rMS-RPBEl run on Mn2NbVO8 in P2/m (remark: doubtful: it includes the strain energy of another functional's geometry) finished: formation energy per atom = -2.01 eV atom⁻¹
MACE-MPA-0 (machine-learned potential) run on TiTaNbCo in F-43m finished: bulk modulus B = 200 GPa
MACE-MPA-0 (machine-learned potential) run on Mn8N in Fm-3m finished: formation energy per atom = -0.13 eV atom⁻¹
GAM run on In2BiS in P4/mmm finished: near-Fermi-level density of states (DOS, window half-width ≈ 0.2 eV) = 0.426 states/eV per atom, average v_F = 8.077 10⁵ m/s
MS0 run on Nb2Sn in I4/mmm finished: near-Fermi-level density of states (DOS, window half-width ≈ 0.2 eV) = 0.448 states/eV per atom, average v_F = 4.664 10⁵ m/s
HSE06+D3 run on Hf2TiS4Se2 in Cm, (001) biaxial strain, ε = -0.5% finished: theoretical electronic band gap = 0.92 eV
HSE06 hybrid DFT run on AgAlSTe in I2_12_12_1 finished: theoretical electronic band gap = 1.94 eV
PET-MAD-S 1.6 (machine-learned potential) run on Cd2Zn4SSe5 in Cm finished: min. optical phonon freq. at Γ (imag. as negative) = 42.68 cm⁻¹
GGA-PBEsol run on Sc3UCo6Ge2 in P3m1, (0001) biaxial strain, ε = +2% finished: theoretical electronic band gap = 0.00 eV
r2SCAN meta-GGA run on V2WO8 in P1, P1 order with 30% unlike pairs finished: D_calc = 4.920 g/cm3, mean nearest-neighbour distance = 1.721 Å, a-axis lattice constant = 5.278 Å, b-axis lattice constant = 5.320 Å, length of lattice vector c = 10.13 Å
PBEsol+D3(BJ) run on B1 rubidium fluoride finished: static dielectric constant ε_0 = 6.2 [experimental value: static permittivity = 6.5 (NaCl structure, 300 K)]
PET-MAD-S 1.6 (machine-learned potential) run on Sc2Ti2Ir3 in R-3m, uniaxial strain ε = +3% along [1-100] finished: V/N = 17.7 Å³ per atom
GGA-PBEsol run on MoNbCo2Si4 in P-4m2 finished: formation energy per atom = -0.35 eV atom⁻¹
r2SCAN meta-GGA run on sigma-Ta2Al, (001) biaxial strain, ε = +2.4% finished: lattice strain Δd/d_0 of the (001) planes = -1.531 %
GGA-PBEsol run on GaSc2N3 in Cmcm, Cmcm ordered phase, 67% dissimilar pairs finished: energy per atom referenced to the Amm2 atomic arrangement = 0.519 meV/atom
GGA-PBEsol run on Ni3AuSn2 in P6/mmm, P6/mmm order with 33% unlike pairs (remark: doubtful) finished: near-Fermi-level density of states (DOS, window half-width ≈ 0.4 eV) = 0.567 states/eV per atom, ΔE relative to the P6/mmm ordered structure (67% unlike pairs) = -34.02 meV/atom
N12-SX run on C14H24N2NiO15P4 in C2/c, (001) biaxial strain, ε = +1% finished: largest single-site spin moment (m_max) = 1.702 μB
GGA-PBEsol run on MgPbSnTe3 in P3m1, uniaxial strain ε = -3% along [0001] finished: elastic strain energy = 3.300 meV/atom, applied uniaxial stress (σ > 0 for tension) = -1.198 GPa
HSE06+D3 run on C3H12AlN in R3m, at 1 GPa finished: theoretical electronic band gap = 6.76 eV
GGA-PBEsol run on CsIn4I5 in R-3m finished: bulk modulus B = 16 GPa
r2SCAN meta-GGA run on Pt5GaAs in P4/mmm, under +1.5% shear between [100] and [001] finished: near-Fermi-level density of states (DOS, window half-width ≈ 0.2 eV) = 0.155 states/eV per atom, elastic strain energy = 0.831 meV/atom, shearing stress = 1.127 GPa
RPA@r²SCAN run on ZrPd2Cu in I4/mmm finished: formation energy per atom = -0.64 eV atom⁻¹
r2SCAN meta-GGA run on CaPbTe2 in P4/mmm finished: effective mass of electrons = 0.15 m0
GGA-PBEsol run on B2 AgSc in Pm-3m, +1% biaxial strain in the (001) plane, other dimensions held finished: mean nearest-neighbour distance = 2.949 Å, smallest first-neighbour distance of silver = 2.949 Å, maximum distance from Ag to its first-shell neighbors = 2.949 Å
TM run on Ag2MnGaSe4 in Fmm2 finished: near-Fermi-level density of states (DOS, window half-width ≈ 0.4 eV) = 0.329 states/eV per atom, spin polarisation in the vicinity of the Fermi level = 74.35 %, largest single-site spin moment (m_max) = 3.937 μB
r²SCAN+rVV10 run on H4PbNCl3 in R3 finished: hole eff. mass (directional harmonic avg.) = 0.435 m0, G_VRH = 6.14 GPa, Hill-averaged Young's modulus = 17.21 GPa, stiffness matrix element C11 = 34.51 GPa, stiffness matrix element C12 = 26.91 GPa
HSE06 hybrid DFT run on Ag7Zr6F31 in R-3, +1% uniaxial strain along [11-20] finished: theoretical lowest direct bandgap = 4.922 eV, elastic strain energy = 0.331 meV/atom, applied uniaxial stress (σ > 0 for tension) = 0.795 GPa
rVV10 run on HfSnMgN in Cmcm (remark: without LO-TO splitting) finished: top zone-centre optical mode = 548 cm⁻¹
r2SCAN meta-GGA run on CuNiSn8 in C222 finished: D_calc = 7.622 g/cm3, mean nearest-neighbour distance = 2.718 Å, a-axis lattice constant = 6.308 Å, b-axis lattice constant = 11.70 Å, length of lattice vector c = 6.327 Å, average distance from the Ni site to its 8 nearest neighbors = 2.712 Å
HSE06 hybrid DFT run on CuAlSnSe4 in Imma (remark: doubtful) finished: hole eff. mass (directional harmonic avg.) = 0.523 m0
TM run on Nb2MoTe6 in C2/m (remark: doubtful: it includes the strain energy of another functional's geometry) finished: formation energy per atom = -0.45 eV atom⁻¹
r2SCAN meta-GGA run on SrMgS2 in Pmmn finished: bulk modulus B = 57 GPa